Calculated properties

Compound & Space group & Case & Method & Intrinsic (undoped) thermoelectric power at room temperature [uV/K] \\
\hline
CuSb$_{2}$Te$_{4}$Tl & No. 36 & temperature: 300 & a constant relaxation time in r2SCAN with spin-orbit coupling & -151 \\